Computed values

compound  space group  system  functional  remark  result
the gas-phase dissociative ionization e⁻ + AlH2(NH3) → AlH(NH3)⁺ + H + 2 e⁻  -  -  ωB97M-V//ωB97X-D3(BJ)  not checked against measurements  thermodynamic threshold energy at 0 K 8.95 eV
gallium mononitride  -  gold interstitial (Au_i), ground-state configuration along the migration path  r²SCAN  not checked against measurements  minimum principal component of the elastic dipole tensor, charge state +1, Fermi level at the valence band maximum (positive for expansion) 23.6 eV; middle eigenvalue of the elastic dipole tensor, charge state +1, EF at the valence band maximum (positive for lattice expansion) 26.8 eV; largest principal elastic dipole component, q = +1, Fermi level referenced to and set at the VBM (positive sign for lattice dilation) 36.6 eV
a-Si3N4 surface at coverages of 4.3 nm⁻² for NH2 and 4.3 nm⁻² for NH  -  surface Si atom (bonded to 3 N, and to O of the adsorbate; 2.4 Å below the adsorbate-free surface's top heavy atom) beside reacted CO2 (turned into CH2NO2 (with NH2 from the slab, on Si)), areal coverage of 0.86 per square nanometer  PBEsol ΔSCF on r²SCAN+rVV10 geometries  its lab check passed, but had no case like this; one small patch, and a learned potential made the glass; the surface is metastable, as it has a lower form; other products may be lower  Si 2p3/2 XPS binding energy referred to the vacuum level of the surface before adsorption and calibrated to a single measured peak 105.43 eV; Si 2p3/2 BE shift from the substrate signal 0.32 eV
wz-AlN with a cation-site Sc concentration of 25%  -  (0001) film, -1% biaxial strain, one Al36Sc12N48 SQS, single-domain  LDA  not checked against measurements  d33,eff of a clamped film along the film normal 8.34 pm/V
Ta(NtBu)(NEt2)3 adsorbed on Si0.5Ge0.5(100)-(2×1), with one H on each dimer atom  -  associative (non-dissociative) adsorption at 0.41 nm⁻²  rev-vdW-DF2//r²SCAN+rVV10  not checked against measurements; one random arrangement of the alloy  adsorption energy E_ads (negative = exothermic) -0.77 eV
Ce-substituted HfO2 with the tetragonal P42/nmc structure and an Ce cation fraction of 18.8%  -  zero external stress, random alloy modelled by one Hf26Ce6O64 SQS  r²SCAN+rVV10  the tetragonal cell is distorted, and is tetragonal only on average  shortest lattice parameter of the pseudocubic cell 5.145 Å; intermediate-length cell edge in the pseudocubic setting 5.147 Å; largest of the three pseudocubic cell lengths 5.209 Å
dissociative electron attachment to gas-phase BF producing B⁻ and F  -  -  ωB97M-V//ωB97X-D3(BJ)  not checked against measurements  thermodynamic threshold energy at 0 K 7.56 eV
surface-hydroxylated m-HfO2(001) (7.6 OH_br/nm²)  -  Si atom (in C3H9Si; bonded to 3 C, and to O of the surface) of the adsorbed product of the step O-H* + SiMe3(NMe2) → O-SiMe3* + HNMe2, areal coverage of 0.95 per square nanometer  r²SCAN on r²SCAN+rVV10 geometries  the product may have lower forms  atoms-in-molecules (AIM) charge on Si in the ground state 2.91 e; net Bader charge of the core-ionized silicon atom, core-hole charge included 2.20 e; adsorbate's uptake of Bader electrons in response to core ionisation (overstates the charge transfer) 0.24
the reaction CH2C(CH)C(CH2)O* + O* → CH2C(C)C(CH2)O* + OH* on Ru(10-11)  -  -  harmonic transition-state theory on rev-vdW-DF2  this method missed its lab check on barriers  base-10 logarithm of the per-site forward rate constant in s⁻¹ at 200 °C and unit coverages -1.3; base-10 logarithm of the per-site forward rate constant in s⁻¹ at 300 °C and unit coverages 1.2; base-10 logarithm of the per-site forward rate constant in s⁻¹ at 400 °C and unit coverages 3.0; common logarithm of the rate constant of the back reaction in s⁻¹ per site, at 300 °C and unit coverages 1.6
interstitial N at the Σ7 (321)[-111] symmetric tilt grain boundary in CsCl-type NiAl  -  minimum-energy interstitial configuration, one solute per 0.92 nm²  r²SCAN  not checked against measurements  segregation energy, E_seg, with the solute at an interstitial site in bulk NiAl as reference (negative for attraction) -1.15 eV
amorphous In-Ga oxide (In:Ga = 2:1)  -  In atom (bonded to 6 O at 2.07 to 2.62 Å), defect-free, quenched sample 1  r²SCAN  such values missed their lab check, which had only other elements; a learned potential made the glass  ¹¹⁵In NMR quadrupolar coupling parameter C_Q 266 MHz; quadrupole asymmetry parameter η 0.54
bare W(110) surface  -  reaction [CH2O]* + Hf(MeCp)2Me(OMe) → Me* + [CH2O]Hf(MeCp)2(OMe)* (Hf(MeCp)2Me(OMe) = methoxo(methyl)bis(methylcyclopentadienyl)hafnium) at a full inhibitor layer of trimethoxy(propyl)silane (bound by Si(nPr)(OMe)3 → SiC5H13O2* + CH2O* + ½ H2; 2.0 per nm²), cell footprint 1.48 nm², gas pressure set to 10 Pa  transition-state theory on r²SCAN+rVV10  not checked against measurements; from a constrained structure, not a true saddle; the product can fall back, so it assumes a further step that takes 1 s; with estimated vibrations  log10 of the net rate per site in s⁻¹ at 150 °C, ignoring competing reactions -14.0; log10 of the net rate per site in s⁻¹ at 250 °C, ignoring competing reactions -14.6; log10 of the net rate per site in s⁻¹ at 350 °C, ignoring competing reactions -15.0
IGZO  R3m  sodium at the zinc position (Na_Zn), ordered structure, -1 charge state, defect concentration 1×10²⁰ cm⁻³, electron-phonon scattering neglected  PBEsol (partly with r²SCAN force constants) + T-matrix and Boltzmann transport  the same calculation in r2SCAN missed its lab check on dopants that give free carriers; the defect's scattering is probably a little low; the change in the bonds probably reaches beyond the atoms calculated; the real, disordered material conducts heat much less well  κL (⊥ c, 300 K) 23.4 W/(m K); phonon thermal conductivity parallel to the c-axis at T = 300 K 17.6 W/(m K)
Pca2₁ HfO2 with 6.25% Si on the cation sites  -  Hf30Si2O64 SQS supercell, one configuration, matched to the polar phase's (111) plane at +1% biaxial strain, own lowest-energy orientation  HSE06 on r²SCAN+rVV10 geometries  not checked against measurements  offset of the highest occupied level from that of the polar Pca2_1 film, aligned at the anions 0.00 eV; conduction-band offset relative to the polar Pca21 film (anion-aligned) 0.00 eV
amorphous multicomponent oxide with In, Ga and Zn cations in a mole ratio of 10:1:1  -  O atom (bonded to 2 In, 1 Ga and 1 Zn; 3.99 Å from the defect) at interstitial H (charge -1; as a hydroxyl; nearest metals In at 2.6 Å, In at 2.7 Å, In at 2.7 Å, In at 2.8 Å and In at 2.9 Å)  r²SCAN  such values missed their lab check; a learned potential made the glass; it may ionize in a larger cell; metals trap two of the electrons, and in HSE06 such forms are almost never as stable as charge +1  ¹⁷O C_Q 3.64 MHz; quadrupole asymmetry parameter η 0.80
gaseous AlC5H12N, the monomer of Al2(C5H10N)2H4 (C5H10N has SMILES C1CC[N-]CC1)  -  from the crystal with space group P21/c, 2 formula units per primitive cell  rev-vdW-DF2  -  permanent electric dipole moment (μ) 1.29 D; lowest harmonic vibrational frequency 92 cm^-1
gas-phase dissociative ionization e⁻ + AlCl2(dmae) → AlCl(dmae) + Cl⁺ + 2 e⁻  -  dmae: 2-dimethylaminoethoxo  PBE0-D3(BJ)//ωB97X-D3(BJ)  not checked against measurements  thermodynamic threshold energy at 0 K 18.25 eV
LuAuGe  P6_3mc  crystal structure from r2SCAN  PBEsol  -  areal ballistic conductance for transport normal to the (0001) plane 0.0664 ×10¹⁵ S/m²; areal ballistic conductance for transport normal to the (10-10) plane 0.0951 ×10¹⁵ S/m²; areal ballistic conductance for transport normal to the (11-20) plane 0.0984 ×10¹⁵ S/m²; areal ballistic conductance for transport normal to the (10-11) plane 0.0914 ×10¹⁵ S/m²
CdI2-type hafnium(IV) sulfide  -  tungsten interstitial (W_i), chemical potentials referenced to the elemental phases  HSE06  a lower state may be missing; not converged with the cell's size; a hybrid suits this metal reservoir poorly; not checked against measurements  formation energy in the +4 charge state with the Fermi level at the valence band maximum -2.07 eV
amorphous SiO2 with 4.1 OH per 100 Å² of surface  -  reaction O-H* + SiMe2(NMe2)2 → O-SiMe2(NMe2)* + HNMe2 (SiMe2(NMe2)2 = bis(dimethylamino)dimethylsilane), in-plane cell area 1.45 nm²  r²SCAN+rVV10  one patch of a glass that a learned potential made; the slab has a lower form  dTS(H–N) of the bond formed in the reaction 1.02 Å; dTS(Si–O) of the bond formed in the reaction 2.20 Å; dTS(O–H) of the bond cleaved in the reaction 1.95 Å; dTS(Si–N) of the bond cleaved in the reaction 1.93 Å; lower bound on the imaginary frequency along the reaction coordinate at the transition state 80 cm^-1; ZPE(TS) − ZPE(separated reactants) 0.21 eV
Si(110), H-capped at every top Si atom, with Cl in place of 9.6 H per nm²  -  removal of one surface atom as SiCl2(g), 1.25 nm² slab cell  RPBE//r²SCAN+rVV10  not checked against measurements; an upper bound  lowest-energy removal cost among the sites examined, any ligands taken off the surface 1.18 eV
hafnium zirconate  Pc  vacancy–nitrogen defect pair (v_O–N_O), alloy with ordered site occupancies, energetically preferred defect structure taken separately for each charge  r²SCAN  not checked against measurements  defect relaxation volume in charge state +1 at EF = E_VBM 1.7 Å3; relaxation volume ΔV_rel of the +1 charge state, Fermi energy at the conduction band edge 3.8 Å3; slope of defect formation energy vs. (001) biaxial tensile strain, charge state +1, Fermi level at VBM 29 meV/%; strain coefficient of the formation energy for uniaxial stress along [100], tension positive, charge state q = +1, EF = VBM 9 meV/%
Ir2Si  Pnma  after r2SCAN structural relaxation, unit cell with b < a < c  r²SCAN  -  resistivity–mean free path product for transport along a, constant-λ approximation 15.4 ×10⁻¹⁶ Ω m²; resistivity–mean free path product for transport along b, constant-λ approximation 15.9 ×10⁻¹⁶ Ω m²; ρλ along the c axis at constant λ 22.5 ×10⁻¹⁶ Ω m²; resistivity-mean free path product ρλ in the constant-λ approximation (from the orientationally averaged conductivity) 17.4 ×10⁻¹⁶ Ω m²
rutile magnesium difluoride  -  chlorine at the fluorine position (Cl_F)  DD-RSH-CAM  a further charge may be stable  lowest stable defect charge state 0.00 e
pseudomorphic Hf/TiN(100) with a clean substrate surface  -  -  r²SCAN+rVV10  -  biaxial misfit strain relative to fcc (100) at equal atomic volume (tensile positive) -5.2 %
dissociation of gaseous FeF(CO)2 into FeF(CO) and CO  -  -  ωB97M-V//ωB97X-D3(BJ)  not checked against measurements; a ground state's spin is unsure  bond dissociation energy (BDE) at 0 K 0.74 eV
gaseous SiPh(OMe)3  -  name: trimethoxy(phenyl)silane  ωB97M-V//ωB97X-D3(BJ)  -  C(2p) character of the hole left by vertical ionisation 96 %; rms radius of the hole orbital for vertical ionization 1.9 Å
amorphous multicomponent oxide with In, Ga and Zn cations in a mole ratio of 1:3:2  -  O atom (bonded to 1 In, 1 Ga and 1 Zn; 2.94 Å from the defect) at an O vacancy holding two H (charge +2; as one H on metal and a hydroxyl; the missing O was bonded to 2 In, 1 Ga and 1 Zn; nearest metals Ga at 1.7 Å, In at 2.2 Å, Zn at 2.6 Å, In at 2.7 Å and Ga at 3.7 Å)  r²SCAN  not checked against measurements; a learned potential made the glass; without the cell's charged background, about 0.2 eV higher per unit of positive charge; with the core hole its sign may differ  O 1s binding energy shift in the initial-state approximation, relative to the O mean in the pristine film 0.14 eV; initial-state O 1s core-level binding energy shift relative to the same atom in the defect-free structure 0.13 eV
gaseous Y(OH)2  -  name: dihydroxoyttrium  ωB97M-V//ωB97X-D3(BJ)  not checked against measurements  VIE 5.64 eV; adiabatic ionization potential 5.58 eV; vertical electron affinity 0.69 eV; adiabatic electron affinity (AEA) 0.75 eV; vertical detachment energy (VDE) of the anion 0.75 eV
gas-phase reaction Rh(allyl)(C2H4)2 + NH3 → Rh(NH2)(C2H4)2 + propene  -  -  CCSD(T)//PBE0-D3(BJ)  not checked against measurements  298 K reaction enthalpy 110.7 kJ/mol
Ge in place of one Mo atom 2.4 Å below the Si-terminated Mo3Si(110) surface  -  -  RPBE on rescaled rev-vdW-DF2 geometries  the same calculation in rev-vdW-DF2 missed its lab check on pure metals  reaction energy ΔE for host + Ge(s) → Ge-substituted host + Mo(s) 1.74 eV; solute segregation energy (zero at the corresponding site 4.1 Å deep, negative where this site is more stable) 0.05 eV
CsCl-type RuAl(110) / Si-terminated fluorite CoSi2(111) junction  -  listed from the bottom up, strained by up to 2.1%, each crystal's close-packed rows turned from the last one's by 9°  r²SCAN + Landauer transport  this method missed its lab check on sharp joins of pure metals; an idealized interface; it has moments that may be an artifact  RA 1.78 fΩ m²; average electron reflection probability R from the lower RuAl side 73.6 %; average reflection probability of electrons arriving from the overlying CoSi2 55.5 %; Landauer conductance per unit area 0.3619 ×10¹⁵ S/m²